First-principles data

| crystal | symmetry | case | method | remark | result |
|---|---|---|---|---|---|
| InGaZnO4 (amorphous, quench rate = 3 K/ps) | - | O atom (bonded to 2 In and 2 Ga at 1.99 to 2.24 Å), defect-free, quenched sample 8 | LAK on r2SCAN geometries | such values missed their lab check; a learned potential made the glass; the sign means little, as η is near 1 | nuclear quadrupole coupling constant C_Q of ¹⁷O 1.87 MHz |
| 2H-MoTe2 (P63/mmc) with Nb on 12.5% of the Mo sites (1.6×10²¹ cm⁻³) | - | bulk layered crystal, periodic array of neutral dopants, at the undoped r2SCAN+rVV10 lattice, no spin-orbit coupling | HSE06 on r2SCAN+rVV10 geometries | this method missed its lab check | optical effective mass along c of the undoped host in the rigid-band approximation at the same hole concentration 2.51 m₀; optical mass m*_opt normal to c (undoped host, rigid bands, same hole concentration) 1.04 m₀ |
| the reactant complex of the gas-phase oxidative addition IrCl(CO)2 + SiH2Cl2 → Ir(SiH2Cl)Cl2(CO)2 | - | singlet | r2SCAN-D4//ωB97X-D3(BJ) | not checked against measurements | enthalpy at 298 K with respect to the infinitely separated reactants -59.6 kJ/mol |
| a parallel bilayer of PtS2 on HfS2 in AbC BcA stacking | - | sites lettered from the bottom, anions in capitals, strained to a common lattice | LDA | not checked against measurements | stacking energy relative to AbC AbC 42.74 meV per unit cell; d_int (distance between the layers' facing atomic planes) 2.915 Å; ΔV (top vacuum − bottom vacuum) -14.9 mV; interlayer C-mode frequency (rigid-layer approximation) 12.1 cm^-1; interlayer breathing mode of rigid layers 31.0 cm^-1 |
| monoclinic ZrO2 | P21/c | Cu on Zr's site, charge 0, spin 1/2, about C1 symmetry, nucleus: O with 1 Cu at 1.86 Å and 2 Zr at 2.14 to 2.20 Å, 2.77 Å from the atom with the most spin | r2SCAN on HSE06 geometries | in a test radical the isotropic part was over 25% off the all-electron value | ¹⁷O Fermi contact term -8.37 MHz; ¹⁷O anisotropic hfi parameter (A∥ − a)/2 -5.74 MHz |
| a-InZnO (In:Zn = 1:1) | - | Zn atom (bonded to 4 O at 1.89 to 1.98 Å), defect-free, quenched sample 2 | r²SCAN | such values missed their lab check; a learned potential made the glass | ⁶⁷Zn quadrupolar coupling constant C_Q -15.6 MHz; EFG asymmetry parameter η 0.56 |
| gas-phase DEA reaction CClBrI2 + e⁻ → CBrI2⁻ + Cl | - | - | CCSD(T)//ωB97X-D3(BJ) | not checked against measurements | thermochemical onset at 0 K 0.36 eV |
| Ge1 Ni1 Pt2 | Fmmm, no. 69 | r2SCAN structure, axes a < b < c | HSE06 + Boltzmann transport with a constant mean free path | not checked against measurements | Δρ⊥/ρ0 (orbital, averaged over three axes, Bλ = 100 T·nm) 3.5 %; Δρ⊥/ρ0 (orbital, averaged over three axes, Bλ = 1000 T·nm) 97 %; orbital LMR at B × MFP = 100 T nm (mean of three axes) 1.3 %; orbital LMR at B × MFP = 1000 T nm (mean of three axes) 15 % |
| a-InGaO (In:Ga = 1:2) | - | O atom (bonded to 2 In and 1 Ga; 3.87 Å from the defect) at an O vacancy holding one H (charge -1; as H on metal; the missing O was bonded to 2 In and 2 Ga; nearest metals Ga at 1.9 Å, Ga at 2.4 Å, In at 2.5 Å, In at 2.6 Å and In at 2.7 Å) | HSE06 on r2SCAN geometries | such values missed their lab check; a learned potential made the glass; metals trap two of the electrons, and in HSE06 such forms are almost never as stable as charge +1 | nuclear quadrupole coupling constant C_Q of ¹⁷O 6.09 MHz |
| GaN (wurtzite), Sc content 50% of all cation sites, Sc in alternate (0001) layers only | - | stress-free, Ga24Sc24N48 cell, uniform polarization reversal through the layered hexagonal structure | HSE06 on r2SCAN+rVV10 geometries | not checked against measurements | ferroelectric switching energy barrier 106.9 meV per formula unit |
| amorphous In-Ga-Zn oxide (In:Ga:Zn = 1:3:2) | - | In atom (with a share of the trapped electrons; neighbours O at 2.07, 2.18, 2.26 and 2.29 Å; nearest metal Ga at 2.70 Å; 1.71 Å from the defect) at an O vacancy (charge 0; the missing O was bonded to 2 In and 1 Ga; nearest metals Ga at 1.6 Å, In at 1.7 Å, In at 2.2 Å, Zn at 2.7 Å and Ga at 2.7 Å) | r²SCAN | such values missed their lab check, which had only other elements; a learned potential made the glass | ¹¹⁵In quadrupolar coupling constant C_Q 386 MHz; EFG asymmetry parameter η 0.36 |
| clean Si0.75Ge0.25(001)-2×1, strained to the lattice of Si (−1.0%) | - | reaction Si2H6(g) → Si2H5* + H* (dissociative adsorption) at the two atoms of one dimer (bare Ge and bare Ge), 2.36 nm² cell | transition-state theory on rev-vdW-DF2//r2SCAN+rVV10 | r2SCAN+rVV10 missed its lab check on barriers; one random arrangement of the alloy | decadic logarithm of the rate per available site in 1/s, from the gas phase over the barrier, at 1 Torr and 400 °C 0.0; decadic logarithm of the rate per available site in 1/s, from the gas phase over the barrier, at 1 Torr and 600 °C 0.3; decadic logarithm of the rate per available site in 1/s, from the gas phase over the barrier, at 1 Torr and 800 °C 0.6; decadic logarithm of the rate per available site in 1/s, from the gas phase over the barrier, at 1 Torr and 1000 °C 0.8; common logarithm of the rate constant in s⁻¹ for the adsorbed reactant to cross the barrier at 400 °C 7.5; common logarithm of the rate constant in s⁻¹ for the adsorbed reactant to cross the barrier at 600 °C 8.5 |